1. Ba2RuRhSn2 (P-4m2): PET-MAD-S 1.6 (machine-learned potential) compression modulus 38 GPa
2. BiPbF5 (C2/c, No. 15): DFT (PBEsol) compression modulus 44 GPa